K₃Ce₂PuSe₆ [No. 12] was studied in r2SCAN+rVV10 shifted to the HSE06 gap, where its refractive index in the long-wavelength limit equals 2.08, its optical dielectric constant equals 4.34, its refractive index at 589 nm equals 2.15, its Δn(λ → ∞) equals 0.137, its birefringence Δn at 589 nm equals 0.168 and its direct-transition absorption onset at α = 1 × 10⁴ cm⁻¹ equals 2.83 eV. Within r2SCAN shifted to the HSE06 gap, AgHfTeO₆ [No. 15] is found to have a refractive index in the long-wavelength limit of 2.28, an optical dielectric constant of 5.18, a refractive index at 589 nm of 3.16, a Δn(λ → ∞) of 0.355, a birefringence Δn at 589 nm of 1.850 and a direct-transition absorption onset at α = 1 × 10⁴ cm⁻¹ of 2.07 eV. Within r2SCAN+rVV10 shifted to the HSE06 gap, TlHgBrF₂ [No. 11] is found to have a refractive index in the long-wavelength limit of 2.07, an optical dielectric constant of 4.28, a refractive index at 589 nm of 2.17, a Δn(λ → ∞) of 0.129, a birefringence Δn at 589 nm of 0.167 and a νd of 11. Ba₂PbB₂S₆ [No. 12] was studied in r2SCAN+rVV10 shifted to the HSE06 gap, where its refractive index in the long-wavelength limit equals 2.37, its optical dielectric constant equals 5.62, its refractive index at 589 nm equals 2.53, its Δn(λ → ∞) equals 0.231, its birefringence Δn at 589 nm equals 0.320 and its direct-transition absorption onset at α = 1 × 10⁴ cm⁻¹ equals 3.00 eV. Cs₃TlMn₂Cl₈ [No. 164] was studied in r2SCAN+U+rVV10 shifted to the HSE06 gap, where its refractive index in the long-wavelength limit equals 1.70, its optical dielectric constant equals 2.90, its refractive index at 589 nm equals 1.73, its Δn(λ → ∞) equals 0.051, its birefringence Δn at 589 nm equals 0.055 and its νd equals 31. NiCl₂F₂ [No. 127] was studied in r2SCAN+U+rVV10 shifted to the HSE06 gap, where its refractive index in the long-wavelength limit equals 1.77, its optical dielectric constant equals 3.14, its refractive index at 589 nm equals 1.81, its Δn(λ → ∞) equals 0.308, its birefringence Δn at 589 nm equals 0.335 and its νd equals 30. Within r2SCAN shifted to the HSE06 gap, Yb₂CuGe₄O₁₂ [No. 2] is found to have a refractive index in the long-wavelength limit of 1.71, an optical dielectric constant of 2.94, a refractive index at 589 nm of 1.73, a Δn(λ → ∞) of 0.062, a birefringence Δn at 589 nm of 0.066 and a νd of 62. Within r2SCAN+U shifted to the HSE06 gap, V4O7F5 [P1] is found to have a refractive index in the long-wavelength limit of 2.07, an optical dielectric constant of 4.30, a refractive index at 589 nm of 2.17, a Δn(λ → ∞) of 0.316, a birefringence Δn at 589 nm of 0.337 and a νd of 12. Within r2SCAN+rVV10 shifted to the HSE06 gap, LiTlI4 [I-4] is found to have a refractive index in the long-wavelength limit of 2.25, an optical dielectric constant of 5.05, a refractive index at 589 nm of 2.69, a Δn(λ → ∞) of 0.006, a birefringence Δn at 589 nm of 0.075 and a direct-transition absorption onset at α = 1 × 10⁴ cm⁻¹ of 2.17 eV. ScGaMoO₆ [No. 102] was studied in r2SCAN shifted to the HSE06 gap, where its refractive index in the long-wavelength limit equals 2.35, its optical dielectric constant equals 5.51, its refractive index at 589 nm equals 2.47, its Δn(λ → ∞) equals 0.086, its birefringence Δn at 589 nm equals 0.078 and its νd equals 13. Pr2O2Se [P-3m1] was studied in r2SCAN shifted to the HSE06 gap, where its refractive index in the long-wavelength limit equals 2.26, its optical dielectric constant equals 5.09, its refractive index at 589 nm equals 2.34, its Δn(λ → ∞) equals 0.033, its birefringence Δn at 589 nm equals 0.034 and its νd equals 22. BaPbCl4 [P4/mmm] was studied in r2SCAN shifted to the HSE06 gap + SOC, where its refractive index in the long-wavelength limit equals 1.91, its optical dielectric constant equals 3.67, its refractive index at 589 nm equals 1.97, its Δn(λ → ∞) equals 0.007, its birefringence Δn at 589 nm equals 0.009 and its νd equals 23. Within r2SCAN+rVV10 shifted to the HSE06 gap, CsTlCaBr₆ [No. 149] is found to have a refractive index in the long-wavelength limit of 1.82, an optical dielectric constant of 3.32, a refractive index at 589 nm of 1.92, a Δn(λ → ∞) of 0.023, a birefringence Δn at 589 nm of 0.048 and a νd of 8.8. Within r2SCAN+rVV10 shifted to the HSE06 gap, C₁₁H₁₂N₂S [No. 2] is found to have a refractive index in the long-wavelength limit of 1.83, an optical dielectric constant of 3.35, a refractive index at 589 nm of 1.89, a Δn(λ → ∞) of 0.407, a birefringence Δn at 589 nm of 0.480 and a νd of 20. Within r2SCAN+rVV10 shifted to the HSE06 gap, K₂Cd(SeCN)₄·2H₂O [No. 15] is found to have a refractive index in the long-wavelength limit of 1.87, an optical dielectric constant of 3.48, a refractive index at 589 nm of 1.92, a Δn(λ → ∞) of 0.152, a birefringence Δn at 589 nm of 0.170 and a νd of 21. Within r2SCAN+U shifted to the HSE06 gap, In2UCl6 [P21/c] is found to have a refractive index in the long-wavelength limit of 1.87, an optical dielectric constant of 3.49, a refractive index at 589 nm of 1.93, a Δn(λ → ∞) of 0.008, a birefringence Δn at 589 nm of 0.009 and a νd of 20.